crystal  symmetry  theory  remark  alloy formation enthalpy from the Immm parent compounds SnBi2Se3 and SnBi2S3 [meV atom⁻¹]
Bi2S2SeSn  Immm  GGA-PBE  doubtful: the cell and its end members may not have kept one structure  8.670